Calculated properties

Compound; Symmetry; System; Functional; E − E(C2) [meV per atom]
2H-SiC; P63mc; started as wurtzite; GFN1-xTB (tight binding); -485.4